Simulation summary

Calculations on B2 AlIr (+2.25% biaxial strain parallel to (110)) with r2SCAN (remark: without LO-TO splitting) yield a top optical phonon of 304 cm-1. With PET-MAD-S 1.6 (machine-learned potential), we obtain for BeCd2ZnTe4 (R3m) (remark: without LO-TO splitting) a top optical phonon of 465 cm-1.